{"formula": "low-density non-crystalline InGaZnO₄ (mass density 4.75 g/cm³)", "case": "Ga atom (neighbours O at 1.81, 1.82, 1.84 and 1.90 Å; nearest metal Ga at 3.08 Å), quenched, defect-free, sample ID 8", "xc": "HSE06 ΔSCF on r2SCAN geometries", "remark": "not checked against measurements; a learned potential made the glass", "gallium 2p core-level binding energy minus its mean value in the film without defects [eV]": -0.44}
{"formula": "beta-Ga2O3", "sg": "C2/m", "case": "Sn on Ga's site next to a vacancy of O, charge +1, on the O site with 3 Ga at 1.84 to 1.94 Å and the Ga site with 4 O at 1.84 to 1.87 Å, atom: Ga with 5 O at 1.91 to 2.03 Å, 2.1 Å from the defect", "xc": "HSE06 ΔSCF on r2SCAN geometries", "remark": "such values missed their lab check, which had only other elements", "Ga 2p XPS chemical shift vs. the equivalent site in the defect-free crystal [eV]": 0.69, "Ga 2p core-level shift with respect to the site-averaged pristine bulk value [eV]": 0.65}